DFT results

| Compound | Symmetry | Case | Functional | Remark | Result |
|---|---|---|---|---|---|
| TaMoN₂ | No. 164 | - | PET-OMAD-S (machine-learned potential) | - | bulk modulus 335 GPa |
| Ti₈N₅ | No. 115 | neutral V(Ti) (site 3 of 4), Ti-rich case, periodic cell with 26 atoms | r2SCAN meta-GGA | - | defect formation energy 4.17 eV |
| Hf2ZrS4TeSe | Cm | - | r²SCAN+D3(BJ) | - | volume 25.0 Å³ per atom |
| ordered Sn₀.₅Si₀.₅O₂ | No. 20 | - | SevenNet-0 (machine-learned potential) | - | energy of formation -2.09 eV per atom |
| PtCu₂ | No. 12 | - | DFT (PBE) | - | lattice constant a 8.225 Å; lattice constant b 3.833 Å; lattice constant c 5.272 Å; density 13.40 g/cm³; mean distance to the nearest neighbour 2.604 Å; β of the conventional cell 106.1 ° |
| Co₃PtGeSi₃ | No. 146 | - | r2SCAN meta-GGA | doubtful: it includes the strain energy of another functional's geometry | energy of formation -0.29 eV per atom |
| RbK₅Cl₆ | No. 12 | (010) slab, thickness t = 20.0 Å | HSE06@PBE | - | ionization potential 6.87 eV |
| ordered Hf₀.₅Zr₀.₅SnS₄ | No. 6 | - | HSE06@PBE | - | computed smallest direct gap 2.286 eV |
| In₂S₂Se | No. 5 | (100) slab, thickness t = 4.9 Å | DFT (PBE) | - | electron affinity 5.26 eV |
| InAl₅As₆ | No. 1 | neutral V(As) (site 6 of 6), 24-atom cell, chemical potentials of the pure elements | DFT (PBEsol) | - | defect formation energy 3.52 eV |
| rocksalt SnSe | - | (110) slab, thickness t = 6.3 Å | WC | doubtful: it includes the strain energy of another functional's geometry | surface energy 0.57 J/m² |
| InGa2Al3P6 | P31m | - | GFN1-xTB (tight binding) | - | longitudinal speed of sound in a polycrystal 6.024 km/s; transverse speed of sound in a polycrystal 3.270 km/s; elastic Debye temperature 385.3 K |
| ordered SrZr₀.₅Ti₀.₅O₃ | No. 87 | neutral V(Sr), 30-atom cell, chemical potentials of the pure elements | MACE-MPA-0 (machine-learned potential) | - | defect formation energy 7.96 eV |
| LiH | Fm-3m | (110) surface, 7.0 Å film | PBE+D4 | - | ionization potential 4.17 eV |
| MoSTe | No. 160 | - | PBE+D3(BJ) | - | volume 20.0 Å³ per atom |
| TiSiGe | No. 13 | neutral V(Si), 24-atom cell, chemical potentials of the pure elements | r2SCAN meta-GGA | doubtful: it includes the strain energy of another functional's geometry | defect formation energy 1.91 eV |
| InGa₅Se₄S₂ | No. 8 | - | DFT-LDA | - | mean electron mass 0.11 electron masses |
| CuInTe₂ | No. 122 | (110) slab, thickness t = 8.7 Å | DFT (PBE) | - | ionization potential 4.67 eV |
| TiSi | No. 65 | - | r2SCAN meta-GGA | - | lattice constant a 3.633 Å; lattice constant b 4.160 Å; lattice constant c 3.807 Å |
| GaTe | - | neutral V(Ga) (site 3 of 3) in a sheet, simulation box of 36 atoms | PBE+D3 | - | work function 5.03 eV |
| TiNbSi2 | Immm | (010) surface, 8.9 Å film | vdW-DF2 | - | density of states within about 0.2 eV of the Fermi level 0.639 states/eV per atom |
| Ti₂NbN₃ | No. 2 | neutral V(N) (site 3 of 4), simulation box of 24 atoms | r2SCAN meta-GGA | - | density of states within about 0.4 eV of the Fermi level 0.412 states/eV per atom |
| CoAg | No. 187 | (112̄0) slab, thickness t = 8.0 Å | DFT (PBEsol) | - | work function 4.29 eV |
| SrS | - | thin (001)-oriented layer, with a thickness of about 12 Å | PBE0@PBE | - | ionization potential 5.66 eV |
| wurtzite GaP | - | (101̄0) slab, thickness t = 10.0 Å | DFT (PBEsol) | - | mean distance to the nearest neighbour 2.311 Å; distance between the film's outermost nuclei 8.182 Å; shortest distance between two atoms 2.249 Å |
| Bi4I3Br | Cm | - | MACE-MPA-0+D3(BJ) (machine-learned potential) | - | bulk modulus 16 GPa |
| ordered In₀.₆Ga₀.₄P₀.₈As₀.₂ | No. 44 | (010) slab, thickness t = 8.1 Å | DFT (PBEsol) | - | mean distance to the nearest neighbour 2.437 Å; distance between the film's outermost nuclei 6.735 Å; shortest distance between two atoms 2.332 Å |
| ordered Mg₀.₂₅Zn₀.₇₅O | No. 6 | neutral V(Zn) (site 1 of 3), 32-atom cell, chemical potentials of the pure elements | PBEsol+D3(BJ) | doubtful: it includes the strain energy of another functional's geometry | defect formation energy 6.39 eV |
| Mg3Au | P63/mmc | (0001) surface, 17.0 Å film | PBE+D3(BJ) | doubtful | density of states within about 0.2 eV of the Fermi level 0.348 states/eV per atom |
| AsSbSeTe₂ | No. 44 | - | DFT (PBEsol) | - | density 6.615 g/cm³; mean distance to the nearest neighbour 2.860 Å; lattice constant a 3.968 Å; lattice constant b 5.968 Å; lattice constant c 22.51 Å; mean distance from As to its 6 nearest neighbours 2.905 Å |
| cassiterite (SnO₂) | - | (100) slab, thickness t = 4.8 Å | PBE+D3(BJ) | doubtful: it includes the strain energy of another functional's geometry | surface energy 1.39 J/m² |
| MoReS₄ | No. 6 | 2D slab, 1-layer slab | PBE+D3(BJ) | doubtful: the k-mesh, or the interpolation on it, may be too coarse | density of states within about 0.2 eV of the Fermi level 0.511 states/eV per atom |